Relaxed structures from a DFT study of the etch step (*Ge)GeF3 → *GeF + GeF2(g) (GeF2 leaving; once the site has reacted with 2 HF) on Ge(110), with one H on each top Ge atom

They can include metastable forms, forms that only their symmetry keeps from distorting, and reference structures, such as a clean host or a free molecule. Many lattices were held, and may come from another functional. Learned potentials proposed many of the starting structures, and made any amorphous part.

A slab (3 F, 60 Ge and 25 H atoms), relaxed in r2SCAN+rVV10 with the first 24 atoms held:
88
Lattice="11.9997 0 0 0 11.3135 0 0 0 25" pbc="T T F"
H 2 0.518 6
H 6 0.518 6
H 10 0.518 6
H 0 3.724 6
H 4 3.724 6
H 8 3.724 6
H 2 6.175 6
H 6 6.175 6
H 10 6.175 6
H 0 9.381 6
H 4 9.381 6
H 8 9.381 6
Ge 2 1.414 7.253
Ge 6 1.414 7.253
Ge 10 1.414 7.253
Ge 0 2.828 7.253
Ge 4 2.828 7.253
Ge 8 2.828 7.253
Ge 2 7.071 7.253
Ge 6 7.071 7.253
Ge 10 7.071 7.253
Ge 0 8.485 7.253
Ge 4 8.485 7.253
Ge 8 8.485 7.253
Ge 2.011 0.005 9.233
Ge 0 4.234 9.23
Ge 7.989 4.236 9.236
Ge 2.002 5.647 9.229
Ge 5.996 5.658 9.239
Ge 10 5.651 9.226
Ge 0.006 9.925 9.218
Ge 4.001 9.905 9.241
Ge 7.995 9.904 9.241
Ge 9.993 11.311 9.229
Ge 6 0.01 9.291
Ge 4.009 4.228 9.253
Ge 2.006 1.385 11.246
Ge 9.988 1.395 11.227
Ge 0.002 2.788 11.199
Ge 8.009 2.839 11.247
Ge 1.97 7.083 11.203
Ge 5.986 7.071 11.234
Ge 10.032 7.119 11.174
Ge 0.009 8.544 11.215
Ge 3.982 8.476 11.223
Ge 7.993 8.475 11.22
Ge 3.988 2.825 11.276
Ge 6 1.424 11.356
Ge 8.071 4.361 13.143
Ge 10.082 5.691 13.115
Ge 9.984 0.002 13.238
Ge 0.004 4.214 13.154
Ge 3.996 4.284 13.23
Ge 1.975 5.649 13.165
Ge 6.014 5.682 13.236
Ge 11.998 9.916 13.248
Ge 2.006 0.012 13.278
Ge 3.928 9.791 13.289
Ge 8.058 9.799 13.28
Ge 5.985 11.123 13.299
H 6.759 2.209 14.746
Ge 11.94 2.83 15.146
Ge 8.053 2.964 15.093
Ge 10.081 6.983 15.143
Ge 1.943 1.473 15.239
Ge 9.944 1.462 15.187
Ge 1.942 7.006 15.168
Ge 0.004 8.453 15.192
Ge 6.025 7.053 15.258
Ge 3.949 8.341 15.267
Ge 8.101 8.348 15.254
Ge 3.682 3.165 15.366
Ge 5.888 0.192 15.799
H 5.036 2.737 15.946
H 3.141 4.253 16.317
H 7.84 3.747 16.397
H 11.934 3.761 16.383
H 10.135 6.023 16.356
H 1.841 6.104 16.418
H 1.831 0.611 16.509
H 9.924 0.607 16.472
H 6.017 6.076 16.46
H 3.777 9.218 16.516
H 8.37 9.217 16.495
H 11.997 9.327 16.469
F 6.15 9.91 16.472
F 4.334 0.42 16.559
F 6.932 1.036 16.913

A slab (3 F, 60 Ge and 25 H atoms), relaxed in r2SCAN+rVV10 with the first 24 atoms held:
88
Lattice="11.9997 0 0 0 11.3135 0 0 0 25" pbc="T T F"
H 2 0.518 6
H 6 0.518 6
H 10 0.518 6
H 0 3.724 6
H 4 3.724 6
H 8 3.724 6
H 2 6.175 6
H 6 6.175 6
H 10 6.175 6
H 0 9.381 6
H 4 9.381 6
H 8 9.381 6
Ge 2 1.414 7.253
Ge 6 1.414 7.253
Ge 10 1.414 7.253
Ge 0 2.828 7.253
Ge 4 2.828 7.253
Ge 8 2.828 7.253
Ge 2 7.071 7.253
Ge 6 7.071 7.253
Ge 10 7.071 7.253
Ge 0 8.485 7.253
Ge 4 8.485 7.253
Ge 8 8.485 7.253
Ge 2.005 0.004 9.234
Ge 9.995 0.002 9.234
Ge 0.001 4.235 9.233
Ge 4.006 4.237 9.247
Ge 7.993 4.239 9.245
Ge 10.004 5.648 9.228
Ge 1.999 5.65 9.23
Ge 5.998 5.656 9.239
Ge 0.001 9.913 9.228
Ge 3.999 9.902 9.238
Ge 7.999 9.901 9.237
Ge 6 0.005 9.267
Ge 2.007 1.41 11.23
Ge 9.993 1.415 11.228
Ge 0.002 2.815 11.222
Ge 1.972 7.071 11.215
Ge 5.996 7.056 11.243
Ge 10.028 7.074 11.208
Ge 0.001 8.52 11.224
Ge 3.99 8.462 11.212
Ge 8.007 8.456 11.205
Ge 5.998 1.431 11.297
Ge 3.993 2.843 11.267
Ge 8.002 2.842 11.262
Ge 2.014 0.02 13.237
Ge 9.988 0.014 13.226
Ge 11.996 4.209 13.215
Ge 3.983 4.279 13.249
Ge 8.001 4.294 13.232
Ge 1.967 5.655 13.195
Ge 10.029 5.657 13.187
Ge 3.933 9.818 13.244
Ge 8.067 9.817 13.229
Ge 0.003 9.932 13.229
Ge 6 11.099 13.156
Ge 5.989 5.695 13.276
F 6.02 0.548 14.862
Ge 2.013 1.414 15.233
Ge 9.983 1.426 15.209
Ge 0.005 2.767 15.184
Ge 1.96 7.054 15.177
Ge 10.056 7.055 15.169
Ge 8.066 8.426 15.228
Ge 0.007 8.491 15.184
Ge 8.274 3.133 15.346
Ge 6 7.129 15.27
Ge 3.944 8.437 15.252
Ge 3.746 3.098 15.363
H 5.114 2.654 15.873
H 6.94 2.68 15.94
H 8.848 4.186 16.32
H 11.987 3.688 16.431
H 3.217 4.161 16.35
H 1.885 6.162 16.436
H 10.121 6.165 16.432
H 8.26 9.363 16.433
H 1.953 0.505 16.474
H 9.962 0.523 16.466
H 6.006 6.184 16.497
H 0.004 9.374 16.455
H 3.778 9.368 16.46
F 6.034 9.904 17.101
Ge 6.166 0.362 17.154
F 4.415 0.583 17.309

A slab (1 F, 59 Ge and 25 H atoms), relaxed in r2SCAN+rVV10 with the first 24 atoms held:
85
Lattice="11.9997 0 0 0 11.3135 0 0 0 25" pbc="T T F"
H 2 0.518 6
H 6 0.518 6
H 10 0.518 6
H 0 3.724 6
H 4 3.724 6
H 8 3.724 6
H 2 6.175 6
H 6 6.175 6
H 10 6.175 6
H 0 9.381 6
H 4 9.381 6
H 8 9.381 6
Ge 2 1.414 7.253
Ge 6 1.414 7.253
Ge 10 1.414 7.253
Ge 0 2.828 7.253
Ge 4 2.828 7.253
Ge 8 2.828 7.253
Ge 2 7.071 7.253
Ge 6 7.071 7.253
Ge 10 7.071 7.253
Ge 0 8.485 7.253
Ge 4 8.485 7.253
Ge 8 8.485 7.253
Ge 1.999 0.002 9.237
Ge 9.997 0.003 9.238
Ge 3.995 4.241 9.248
Ge 7.997 4.242 9.247
Ge 11.998 4.238 9.235
Ge 1.993 5.654 9.235
Ge 5.996 5.652 9.235
Ge 10.003 5.653 9.234
Ge 3.996 9.897 9.238
Ge 8.001 9.898 9.238
Ge 11.997 9.904 9.236
Ge 5.999 11.31 9.23
Ge 2 1.417 11.233
Ge 6.001 1.432 11.212
Ge 9.999 1.418 11.233
Ge 0 2.837 11.241
Ge 1.983 7.063 11.23
Ge 6 7.055 11.234
Ge 10.018 7.061 11.231
Ge -0.001 8.502 11.237
Ge 3.991 8.462 11.219
Ge 8.01 8.46 11.217
Ge 3.995 2.836 11.26
Ge 8.006 2.838 11.259
Ge 6.001 11.179 13.082
Ge 2.011 0.014 13.229
Ge 9.985 0.015 13.232
Ge 1.996 5.661 13.234
Ge 5.997 5.657 13.242
Ge 10 5.663 13.235
Ge 3.962 9.854 13.224
Ge 8.036 9.852 13.221
Ge 11.997 9.93 13.231
Ge 3.998 4.245 13.268
Ge 7.997 4.248 13.266
Ge 11.996 4.236 13.25
F 6.013 0.874 14.554
Ge 2.01 1.412 15.22
Ge 9.982 1.416 15.222
Ge 11.998 2.762 15.202
Ge 1.978 7.102 15.209
Ge 5.998 7.084 15.218
Ge 10.017 7.103 15.211
Ge 3.994 8.463 15.223
Ge 8.002 8.464 15.223
Ge 11.998 8.508 15.2
Ge 3.754 3.077 15.398
Ge 8.245 3.089 15.4
H 5.053 2.579 16.029
H 6.946 2.602 16.039
H 3.161 4.151 16.341
H 8.848 4.165 16.335
H 1.99 0.493 16.465
H 10.002 0.499 16.469
H -0.001 3.667 16.46
H 1.937 6.221 16.48
H 5.999 6.172 16.47
H 10.062 6.223 16.481
H -0.001 9.405 16.461
H 3.996 9.396 16.457
H 8.001 9.399 16.456
